{"compound": "Si4Ge3C", "space_group": "P3m1", "method": "GFN1-xTB (tight binding)", "remark": "doubtful: the cell and its end members may not have kept one structure", "ΔH_mix relative to SiC (P63mc) and SiGe (P63mc) [meV per atom]": 171.3}